First-principles data

Crystal; Case; Theory; Remark; Activation barrier for hopping [eV]; Migration volume (positive if pressure raises the barrier) [Å^3]; Strain derivative of the migration barrier for biaxial strain in the (001) plane (tensile positive), minimum over orientations [meV/%]; dE_m/dε for in-plane biaxial strain, (001) plane (ε > 0 in tension, max. over orientations) [meV/%]; (∂Em/∂ε)_min over orientations, uniaxial stress along [110], tension positive [meV/%]; Maximum strain derivative of the migration barrier over orientations, uniaxial stress along [110] (tensile strain positive) [meV/%]
aluminum arsenide AlAs; migration of the La_Al–V_Al pair, path: the lowest for long-range travel, charge -3; DD-r2SCAN; not checked against measurements; 2.55; -5.6; -28; 110; -47; 118